{"formula": "gas-phase DEA channel SiCl2(SH) + e⁻ → SiCl2⁻ + SH", "xc": "r²SCAN-D4//ωB97X-D3(BJ)", "remark": "not checked against measurements", "minimum energy thermochemically required for the reaction at 0 K [eV]": 0.92}
{"formula": "dissociative attachment process e + MoOS → O + MoS⁻ in the gas phase", "xc": "CCSD(T)//ωB97X-D3(BJ)", "remark": "not checked against measurements; some of this molecule's thresholds have a large triples correction", "minimum energy thermochemically required for the reaction at 0 K [eV]": 4.90}
{"formula": "gas-phase dissociative electron attachment e⁻ + Mo(iPrCp)2H2 → Mo(iPrCp)2H⁻ + H", "xc": "PBE0-D3(BJ)//ωB97X-D3(BJ)", "remark": "not checked against measurements", "minimum energy thermochemically required for the reaction at 0 K [eV]": 2.03}
{"formula": "the gas-phase dissociative electron attachment e⁻ + HfF3(NH2) → HfF2(NH2) + F⁻", "xc": "ωB97M-V//ωB97X-D3(BJ)", "remark": "not checked against measurements", "minimum energy thermochemically required for the reaction at 0 K [eV]": 3.60}